Computed values

Formula	Symmetry	Case	Functional	Remark	Result
tetragonal IrO2	#136	rhenium substitutional on iridium, rich limits set by the pure elements or spontaneous vacancies, ignoring other compounds	optB86b-vdW on r2SCAN geometries	not checked against measurements	solution energy (Ir-rich, Re from bulk Re) -1.74 eV; solution energy (O-rich, Re from bulk Re) -4.57 eV
activated complex through which MoO2Br2 and TiCl4 exchange ligands in the gas phase to form MoO2BrCl and TiBrCl3	-	singlet path, step 1 of 2	ωB97X-D3(BJ)	-	magnitude of the imaginary frequency 63 cm-1; total Hirshfeld charge on the first reactant's atoms 0.03 e
wurtzite AlN	#186	tantalum substitutional on aluminum, net spin 2 μB at charge 0 and 3 μB at charge -1	HISS	this method missed its lab check	transition level above valence band (0/-1) 5.75 eV; transition level below conduction band (0/-1) 0.87 eV
polar orthorhombic (Pca21) HfO2 with Be on 3.12% of the cation sites and compensating vacancies on 1.56% of the O sites	-	clamped to the polar phase's (001) plane at -2% biaxial strain, in its own lowest orientation, one quasi-random Hf31BeO63 cell	DFT (LDA)	not checked against measurements	energy relative to the polar Pca21 film -20.2 meV per formula unit
a single Al adatom at an A step (with a square microfacet) of Au(111)	-	-	r2SCAN+rVV10	this method missed its lab check on barriers; the adatom is metastable, as it's lower once it enters or rearranges the surface	hopping barrier on the upper terrace 0.073 eV; hopping barrier along the step's foot 0.701 eV; barrier for descending the step by a hop, from its upper edge 0.132 eV; Ehrlich-Schwoebel barrier by a hop (descent saddle less terrace saddle) 0.059 eV
substitutional defect Ag_Mo in an unsupported 2H-MoTe2 sheet one monolayer thick	-	-	r2SCAN+rVV10 + spin-orbit coupling	such values missed their lab check	transition level above valence band (-1/-2) 1.37 eV; transition level below conduction band (-1/-2) -0.34 eV; transition level relative to the vacuum level (-1/-2) -3.57 eV
diamond C(111):H surface (one H per top-layer C)	-	band of the rock of CH3 bonded to N (mixed with the antisymmetric Hf-N stretch of N bonded to two C and Hf; the 4th highest in wavenumber of 4 such; 3 modes per cell) at the reacting site after the step C-H* + Hf(NMe2)4 → C-Hf(NMe2)3* + HNMe2, 0.9 nm² cell	DFT-PBEsol	the product may have lower forms	harmonic wavenumber (intensity-weighted mean) 521 cm-1
inward H transport at the spin-polarized, ferromagnetic Co(0001) surface	-	the most weakly bound atom of an adsorbed layer of 10.5 H atoms/nm² (5 per cell), with the others left on the surface, from its most stable site on the surface to that up to 2.15 Å deep, no tunneling	BEEF-vdW + harmonic transition-state theory on rescaled rev-vdW-DF2 geometries and vibrations	not checked against measurements	log10 of the rate constant in s⁻¹ (200 °C) 4.5; log10 of the rate constant in s⁻¹ (300 °C) 6.0; log10 of the rate constant in s⁻¹ (400 °C) 7.1
Si2H6 adsorbate on the clean (111) surface of palladium	-	coverage 0.95 per nm², reacted: split into 2 × SiH (on Pd) and 4 × H (on Pd), 4 Si-H and 1 Si-Si bonds opened	r2SCAN+rVV10	-	shortest bond from adsorbate Si to surface Pd 2.22 Å; shortest bond from adsorbate H to surface Pd 1.76 Å
reaction MoO2Br2* + H* → MoO2Br* + HBr* on Si-terminated Mo5Si3(110)	-	-	harmonic transition-state theory on RPBE//rev-vdW-DF2	a much lower path may exist	log10 of the forward rate constant in s⁻¹ (200 °C, per site at unit coverages) -0.2; log10 of the forward rate constant in s⁻¹ (300 °C, per site at unit coverages) 2.4; log10 of the forward rate constant in s⁻¹ (400 °C, per site at unit coverages) 4.3; log10 of the backward rate constant in s⁻¹ (300 °C, per site at unit coverages) 9.0
Al(CH3O)I2 on the Al-terminated (110) surface of D0₂₃ ZrAl3	-	-	detailed balance with unit sticking on rev-vdW-DF2	this method missed its lab check on binding energies	log10 of the desorption rate constant in s⁻¹ (200 °C) -13.4; log10 of the desorption rate constant in s⁻¹ (300 °C) -7.9; log10 of the desorption rate constant in s⁻¹ (400 °C) -4.0
Ag diffusion along the coincidence interface of Cu(111) with Ti(0001)	-	matched at 4:3 surface cells, rotated by 30°, Ti strained by -0.6% and -0.6%	DFT (r2SCAN)	this method missed its lab check; an idealized interface	energy of the substitutional Ag above the most stable state of Ag there 0.00 eV; energy of the pair of substitutional Ag and a vacancy on Cu sites above the most stable state of Ag there 0.56 eV
alpha-WB	-	-	r2SCAN + spin-orbit coupling + Boltzmann transport	the same calculation in r2SCAN missed its lab check	electron mean free path at 295 K, as ρλ over the phonon-limited resistivity (along a) 6.63 nm; electron mean free path at 295 K, as ρλ over the phonon-limited resistivity (along c) 7.15 nm; current-weighted electron mean free path at 295 K (along a) 7.34 nm; current-weighted electron mean free path at 295 K (along c) 7.65 nm
gaseous BMe2(OPh)	-	name: dimethyl(phenoxy)borane	binary-encounter-Bethe (BEB) theory on Hartree-Fock orbitals with an ωB97M-V threshold	not checked against measurements	electron energy at the peak of the ionization cross section 77 eV
wurtzite ZnO(0001) with a bridging hydroxyl coverage of 5.6 OH/nm²	-	reaction O-H* + In(acac)3 → O-In(acac)2* + Hacac (first ligand exchange), 1.08 nm² cell	r2SCAN+rVV10	crowded by its periodic images; the polar slab has an unscreened field	zero-point correction to the activation barrier (from the adsorbed state) -0.02 eV; zero-point correction to the transition-state energy (relative to the separated reactants) 0.01 eV
dissociation step CH(a) → C(a) + H(a) on Ir(111) with a pre-existing adlayer of 9.7 O atoms per nm²	-	1.03 nm² cell	harmonic transition-state theory on r2SCAN+rVV10//rev-vdW-DF2	the same calculation in rev-vdW-DF2 missed its lab check on clean surfaces' barriers; the layer rearranges into a higher form than its reference, and a lower one may exist; the barrier may be too high, as the path starts above the reactants' lowest state; the search may have missed a lower arrangement of the layer	log10 of the forward rate constant in s⁻¹ (200 °C) -2.3; log10 of the forward rate constant in s⁻¹ (300 °C) 0.4; log10 of the forward rate constant in s⁻¹ (400 °C) 2.4; log10 of the backward rate constant in s⁻¹ (300 °C, per site at unit coverages) 12.4
Sc–O bond cleavage in ScF2(H2O)-OSc(OH)2(H2O) (a cluster model of Sc2O3) by H3PO4 in aqueous solution	-	3 further explicit waters, etchant at 1 mol/L, a path on which the metal first binds the new group	r2SCAN-D4/SMD//B3LYP-D4	this method missed its lab check; includes the metal's uptake of water; the metal may hold too few waters; forms with a further bridge, which can be much lower, were left out	Gibbs energy of the reactant complex relative to the separated reactants (25 °C) -122.6 kJ/mol; Gibbs energy of the first transition state relative to the separated reactants (Sc-O forms, 25 °C) -110.7 kJ/mol; Gibbs energy of the first intermediate relative to the separated reactants (with the bond whole and a new group other than water on the metal, 25 °C) -151.9 kJ/mol; Gibbs energy of the second intermediate relative to the separated reactants (with the bond whole and a new group other than water on the metal, 25 °C) -126.8 kJ/mol; Gibbs energy of the third transition state relative to the separated reactants (Sc-O breaks, 25 °C) -114.3 kJ/mol; Gibbs energy of the product complex relative to the separated reactants (25 °C) -124.5 kJ/mol
rock-salt MgO	-	hafnium substitutional on magnesium, charge +1, 1 unpaired electron, no free-carrier scattering, 1e20 defects/cm³	HSE06 (partly with r2SCAN force constants) + T-matrix and Boltzmann transport	the same calculation in r2SCAN missed its lab check on dopants that give free carriers; the defect's scattering is probably a little low; leaves out scattering by the defect's spin or reorientation	mean phonon-defect scattering rate from the force-constant change alone (2 THz) 0.82 ns⁻¹; mean phonon-defect scattering rate from the force-constant change alone (3 THz) 4.7 ns⁻¹; mean phonon-defect scattering rate from the force-constant change alone (4 THz) 16 ns⁻¹; mean phonon-defect scattering rate from the force-constant change alone (6 THz) 46 ns⁻¹; mean phonon-defect scattering rate from the force-constant change alone (8 THz) 69 ns⁻¹; mean phonon-defect scattering rate from the force-constant change alone (12 THz) 160 ns⁻¹
Si3H8 adsorbed on the CH2CHCH2-precovered (3.4 nm⁻²), Co/Si-terminated CoSi(100) surface	-	1.17 nm² cell	RPBE//rev-vdW-DF2	the same calculation in rev-vdW-DF2 missed its lab check on clean surfaces; the layer rearranges into a higher form than its reference, and a lower one may exist; it may split as it lands; an adsorbate has partly split; an adsorbed state may be short-lived	change in adsorption energy from the clean surface (positive if weaker) 2.45 eV
exchange reaction Ta(CH3O)2(CH3)3(g) + Al(CH3)3(g) → Ta(CH3O)(CH3)4(g) + Al(CH3O)(CH3)2(g)	-	-	PW6B95-D3(BJ)//ωB97X-D3(BJ)	not checked against measurements	reaction enthalpy at 298 K 63.0 kJ/mol
zircon-type HfSiO4	-	nickel substitutional on hafnium, with the pure elements as reservoirs	r2SCAN with HSE06 band edges	not checked against measurements	formation energy with Fermi level in mid gap 8.80 eV; most stable charge with Fermi level in mid gap -2 e
first intermediate in the aqueous cleavage of the Si-O bond of SiF3-OSiH3 (a cluster model of SiO2) by H2O2 (keeping its O-O bond)	-	3 further explicit waters, etchant at 1 mol/L, associative path; at this point: adduct	ωB97M-V/SMD//B3LYP-D4	-	Si-O Wiberg bond order (bond to the leaving group) 0.71; intrinsic atomic orbital charge on the central Si 2.03 e; intrinsic atomic orbital charge on the leaving O -1.02 e
the gas-phase reaction Ru(cyclo[CHCHCHCHN])(EtCp) + SiF(OSiH3)3 → Ru(cyclo[CHCHCHCHN])F + Si(OSiH3)3(cyclo[C(CH2CH3)CHCHCHCH])	-	second reactant: a molecular model of a fluoride; surface modeled: silica	PBE0-D3(BJ)//ωB97X-D3(BJ)	not checked against measurements	reaction enthalpy at 298 K 388.7 kJ/mol
Mn-doped In2O3 (Ia-3, 9.5×10²⁰ cm⁻³, 3.12% of In sites substituted)	-	periodic array of neutral dopants, site beside 6 O, at the undoped r2SCAN lattice, site symmetry 2, no spin-orbit coupling	TASK on r2SCAN geometries	not checked against measurements; another form is close in energy, and other methods may prefer it	theoretical mean energy of the third-lowest majority-spin impurity band in the gap (above the valence band edge) 2.34 eV; theoretical bottom of the third-lowest majority-spin impurity band in the gap (above the valence band edge) 2.33 eV; theoretical top of the third-lowest majority-spin impurity band in the gap (above the valence band edge) 2.35 eV; filling of the third-lowest majority-spin impurity band in the gap 0.0 %; share on Mn of the third-lowest majority-spin impurity band in the gap 56 %; share on Mn's neighbors of the third-lowest majority-spin impurity band in the gap 35 %